| Formula | System | Functional | Remark | Arrhenius activation energy of the defect diffusivity (q = +1, 100–400 °C) [eV] | log10 of the diffusion pre-exponential factor D0 in cm²/s, charge state +1, 100 to 400 °C |
|---|---|---|---|---|---|
| interstitial H in amorphous Sn-Zn oxide (Sn:Zn = 1:2) | 154-atom sample no. 5 | HSE06 + transition-state theory with r²SCAN prefactors | a learned potential made the glass; the activation energy is too high, to judge by measurements on In-Ga-Zn oxides | 1.05 | -1.4 |
| H interstitial in amorphous In-Si-O (In:Si = 14:1) | 152-atom model no. 2 | HSE06 + transition-state theory with r²SCAN prefactors | a learned potential made the glass; the activation energy is too high, to judge by measurements on In-Ga-Zn oxides | 1.09 | -2.0 |